Computed values

compound & symmetry & system & method & work function φ [eV] \\
\hline
Ti$_{2}$IrRh & #63 & (001) surface, t$_{film}$ = 8.5 Å & HSE & 4.50 \\
IrRh$_{2}$In$_{3}$ & #65 & (010) surface, t$_{film}$ = 13.1 Å & r2SCAN+SOC & 4.69 \\
Zr$_{2}$MoRh & #225 & (110) surface, t$_{film}$ = 9.2 Å & r2SCAN+rVV10 & 4.26 \\
Sc$_{5}$Co$_{4}$Pd & #123 & (110) surface, t$_{film}$ = 4.3 Å & GGA-PBEsol & 3.31 \\
Mg$_{2}$PdBi & #123 & (110) surface, t$_{film}$ = 9.3 Å & LDA & 4.25 \\
Ag$_{2}$CuInS$_{4}$ & #82 & (100) surface, t$_{film}$ = 11.2 Å & r²SCAN & 5.52 \\
LiVSi$_{2}$O$_{6}$ clinopyroxene & #15 & (001) surface, t$_{film}$ = 7.4 Å & GGA-PBEsol & 4.65 \\
PtAg$_{3}$ & - & (11$\bar{2}$0)-oriented slab, ~8 Å thick ({110} of the parent cubic lattice) & MS1 & 4.25 \\
MgPt2Al & P4/mmm & (110) surface, 6.1 Å film & HSE12s+SOC & 4.41 \\
VNiGa & #107 & (110) surface, t$_{film}$ = 11.3 Å & r2SCAN+rVV10 & 4.56 \\
Mn$_{6}$Ga$_{5}$Al & #65 & (010) surface, t$_{film}$ = 17.1 Å & r²SCAN & 4.44 \\
MgLa$_{2}$P$_{2}$ & - & (100)-oriented slab, approximately 12 Å thick, indexed in the unit cell of the ordered structure & HSE12s & 2.88 \\